## gas-phase dissociative ionization e⁻ + SiMe3(nPr) → SiMe2(nPr)⁺ + CH3 + 2 e⁻
ωB97M-V//ωB97X-D3(BJ) results
remark: not checked against measurements
thermochemical threshold energy at 0 K: 9.88 eV

## Cl substituting for W at the coincidence interface of tetragonal WSi2(110) with Si-terminated 3C-SiC(111), Γ = 1/0.71 atoms/nm², 4:9 interface supercell, twisted by 0.2°, SiC lattice strained -1.7% and -2.5%
r²SCAN results
remark: not checked against measurements; an idealized interface, with no sites tried inside the SiC; the solute relaxes over 1 Å off that site
segregation energy from a substitutional site in bulk WSi2 (negative if bound) (most stable site): -4.03 eV

## Si<sub>0.5</sub>Ge<sub>0.5</sub>(100)-(2×1) surface with one H on each dimer atom, after I has replaced 3.3 H per nm², A = 1.23 nm² per surface cell
r2SCAN+rVV10 results
remark: from a provisional projection; one random arrangement of the alloy
mean ICOHP of the intact back bonds to Ge, Si before the modification (surface Ge bonded to 1 I of the added atoms): -5.16 eV
mean ICOHP of the intact back bonds to Ge, Si after the modification (surface Ge bonded to 1 I of the added atoms): -5.10 eV

## CoSi2 (Fm-3m), Mg on Si's site
r²SCAN results
remark: not checked against measurements
formation energy relative to that of Mg's most stable site (extreme Co-rich limit, where a native defect costs no energy): 0.00 eV
formation energy relative to that of Mg's most stable site (extreme Si-rich limit, where a native defect costs no energy): 0.35 eV
formation energy relative to that of Mg's most stable site (chemical potentials midway between their two extremes): 0.11 eV

## gas-phase dissociative ionization e⁻ + ZnEt(NH2) → ZnEt⁺ + NH2 + 2 e⁻
r2SCAN-D4//ωB97X-D3(BJ) results
remark: not checked against measurements
thermochemical threshold energy at 0 K: 10.48 eV

## gaseous WO2(NH2)2, name: diamidodioxotungsten
B2GP-PLYP-D3(BJ)//ωB97X-D3(BJ) results
remark: not checked against measurements; spin-contaminated
vertical ionization energy: 9.92 eV

## B4-type GaN with 50% of its cation sites occupied by Sc, columnar dopant ordering along the c axis, σ = 0, Ga<sub>24</sub>Sc<sub>24</sub>N<sub>48</sub> supercell, monodomain
HSE06 results
remark: not checked against measurements
piezoelectric constant e33: 2.19 C/m²
piezoelectric constant e31: -0.55 C/m²
piezoelectric constant e15: -0.19 C/m²
piezoelectric constant e31,f of a clamped film: -2.05 C/m²

## a 2-atom Ag cluster on Si(100)-(2×1), with one H on each dimer atom, lowest heaped or upright form
r2SCAN+rVV10 results
shortest Ag-Ag distance within the cluster: 2.56 Å
shortest distance to a surface Si atom: 2.59 Å
net Bader charge on the cluster: -0.10 e
net Hirshfeld spin moment on the cluster: 0.0 μB
adhesion energy against the free cluster frozen in this shape (positive if bound): 1.13 eV

## the reaction CHNH* → CNH* + H* on Al-terminated γ-TiAl(110)
harmonic transition-state theory on RPBE//rev-vdW-DF2 results
log10 of the forward rate constant in s⁻¹ (200 °C): 11.2
log10 of the forward rate constant in s⁻¹ (300 °C): 11.6
log10 of the forward rate constant in s⁻¹ (400 °C): 11.9
log10 of the backward rate constant in s⁻¹ (300 °C, per site at unit coverages): 7.8

## α-quartz SiO2 (P3221), Zr on Si's site next to a vacancy of O, charge +1, spin 1/2, about C1 symmetry, nucleus: O with 2 Si at 1.59 to 1.65 Å, 1.59 Å from the atom with the most spin
DD-PBE0 on HSE06 geometries results
remark: this charge is never the stable one
isotropic ¹⁷O hyperfine coupling a: -64.6 MHz
axial ¹⁷O hyperfine coupling b (A∥ = a + 2b): -12.3 MHz
quadrupole coupling eQVzz/h of ¹⁷O: -5.29 MHz
net spin on the atom (in its Voronoi cell): 0.076 electrons

## cadmium-doped ZrO<sub>2</sub> in the polar Pca2_1 phase, Cd on 3.12% of cation sites with compensating V_O on 1.56% of O sites, stress-free cell, one SQS of composition Zr<sub>31</sub>CdO<sub>63</sub>, uniform +P to -P reversal, polar ↔ spacer layers
r2SCAN+rVV10 results
volume per cation site (at the transition state): 34.12 Å³
calculated band gap (at the transition state): 3.88 eV

## bare (110)-oriented molybdenum surface, surface Mo atom (bonded to 10 Mo, and to Br of the adsorbate; level with the adsorbate-free surface's top heavy atom; one of 6 alike) beside reacted Br2 (split into 2 × Br (on Mo)), θ = 0.89 nm⁻²
r2SCAN on r2SCAN+rVV10 geometries results
remark: other products may be lower
Bader charge of Mo (ground state): 0.09 e
Bader charge of Mo (with the core hole, counting its charge): -0.34 e